Simulation summary

According to r2SCAN+rVV10//rev-vdW-DF2, Ti(CH3CH(CH3)O)4 adsorbed on Si-terminated C54-TiSi2(111) precovered with 7.7 CH3 per nm² (1.82 nm² surface supercell) (remark: the same calculation in rev-vdW-DF2 missed its lab check on clean surfaces; the surface itself rearranges; an adsorbed state may be short-lived) has an adsorption energy ΔE_ads (exothermic negative) of -0.88 eV.

At the rev-vdW-DF2 level, Al(C2H5)3 on Al/Ir-terminated IrAl(110) in the presence of preadsorbed PF3 (2.9 × 10¹⁴ cm⁻²) (1.02 nm² surface supercell) (remark: this method missed its lab check on clean surfaces; a bond is so stretched that an adsorbate may be little more than its pieces; an adsorbed state may be short-lived; it may split as it lands) shows an adsorption energy ΔE_ads (exothermic negative) of -1.32 eV and an adsorption energy penalty vs. the clean surface (positive = weaker binding) of 0.74 eV.

At the optB88-vdW//rev-vdW-DF2 level, O3 coadsorbed with EtCp on Ir(111) (EtCp preadsorbed at 1.9 nm⁻²) (1.61 nm² surface supercell) (remark: the same calculation in rev-vdW-DF2 missed its lab check on clean surfaces; includes a transfer of charge that depends on the cell, and is probably overstated; an adsorbed state may be short-lived; only a state on top of the layer, and a chemisorbed one may have been missed; it may split as it lands) shows an adsorption energy ΔE_ads (exothermic negative) of -0.94 eV.

According to RPBE-D3//r2SCAN+rVV10, hexafluorobutadiene adsorbed on a free monolayer of WS2 (coverage 0.72 per nm², intact) (remark: not checked against measurements) has an adsorbate binding energy Eb (more negative = stronger binding) of -0.35 eV.